Crystal, Space group, System, Functional, Remark, Density of states within about 0.2 eV of the Fermi energy [states/eV per atom]
AuCuSn2, R-3, "(11-20) surface, 11.0 Å film", r2SCAN+SOC, -, 0.417
Au-Ag-In compound Au3Ag6In2, -, "film, in (001) orientation,, with a thickness of about 10 Å, orientation given in the ordered crystal's own axes", HSE06, doubtful, 0.255